| Compound | Space group | Case | Theory | γ_surf [J/m2] |
|---|---|---|---|---|
| monoclinic Bi2O6S (001) | #15 | Bi-terminated, with O beneath | r²SCAN | 0.45 |
| monoclinic IrSb2 (100) | #14 | Sb-terminated, with Ir beneath | r²SCAN | 1.06 |
| tetragonal IrRhLaGe2 (101) | #129 | terminated by a half layer of La, with RhGe beneath | r²SCAN | 1.39 |
| monoclinic Al2Ge2O7 (010) | #14 | terminated by 2 O, with Al beneath | r²SCAN | 1.20 |